Simulation summary

With GW (G₀W₀@PBEsol), we obtain for C5H10N2O5 (space group C2/c, #15) a calculated band gap E_g of 7.99 eV.
With DFT-PBEsol, we obtain for AgGaTe2 (space group I-42d, #122) (+1% uniaxial deformation along [110], cell otherwise fixed) a calculated E_g^dir of 0.240 eV. In experiments on unstrained AgGaTe2 (chalcopyrite, I-42d), the band gap is 1.35 eV.
With TASK, we obtain for Mg2PbSnSe4 (space group P2/m) (remark: doubtful) an effective mass of electrons of 0.30 m0.
Calculations on FeCo3Ag (space group Cmcm, #63) with HISS yield a DOS within ~0.2 eV of E_F of 0.221 states/eV per atom, a spin polarization around the Fermi energy of -13.50 % and a largest atomic spin magnetic moment of 3.321 μ_B.